Simulation summary

Formula	Space group	Functional	Density of states within about 0.2 eV of the Fermi energy [states/eV per atom]	Spin polarization near the Fermi level [%]	Maximum local spin moment [μ_B]
MoPI	P-6m2	RPBE	0.746	58.37	1.508